1. tetragonal Pt2Ni4Al3Ge3 in I4/mmm: PBEsol theoretical electronic band gap 0.0 eV
2. tetragonal MnPtO4 in I4_1md: AM05 net spin moment 0.0 Bohr magnetons per atom
3. tetragonal MgAl2Se4 in I-42m, +1.5% biaxial strain in the (001) plane: PET-OMAD-S (machine-learned potential) cell volume per atom 25 Å3/atom
4. tetragonal Ti4TaCo3 in P4/mmm: r2SCAN lattice parameter a 2.996 Å, cell parameter along the c axis 12.49 Å, density ρ 8.134 g/cc, mean nearest-neighbor separation 2.595 Å, shortest bond length from Ti to its first coordination sphere 2.537 Å, maximum first-shell Ti–neighbour separation r_max 2.996 Å
5. tetragonal Ag2InBSe4 in I-4: r2SCAN-L effective mass of electrons 0.11 m₀
6. hexagonal CaAlAsO in P6_3mc: HSE06 theoretical smallest valence-to-conduction band gap at the same k-point 3.301 eV
7. GeSe in P-1: HSEsol average DOS within approximately ±0.4 eV of the Fermi level 0.072 states/eV per atom
8. trigonal SrSbBiO6 in P312, +1.5% uniaxial strain along [11-20]: r2SCAN static k value 10